First-principles data

According to r2SCAN, Cr3Si4 [I4/mmm, No. 139] (substrate: Si(001)) has an epitaxial strain on Si(001) (best simple match) of 10.0 %, a misfit strain for the best symmetry-preserving match to Si(001) of 10.0 %, an ε_misfit for the best simple lattice match to Si(001) without symmetry breaking of 10.0 % and a minimal coincident interface area (MCIA) with Si(001) at 2% tolerance of 74 Å².